DFT results

Compound & Symmetry & Case & Theory & Remark & Result \\
\hline
(10-11) Nb$_{6}$Mn$_{7}$ surface & R-3m, No. 166 & film 8.2 angstroms in thickness & BEEF-vdW & - & average DOS within approximately ±0.2 eV of the Fermi level 1.305 states/eV per atom; spin polarisation near the Fermi level 5.42 %; maximum atom-resolved spin moment 3.305 μB \\
(110) Pt$_{5}$PdCu$_{4}$ surface & P4/mmm, No. 123 & film 7.7 angstroms in thickness & r2SCAN & doubtful & average DOS within approximately ±0.2 eV of the Fermi level 0.975 states/eV per atom \\